{"formula": "AuLaO2", "sg": "Pbcm", "xc": "r²SCAN", "E_f [eV atom⁻¹]": -2.30}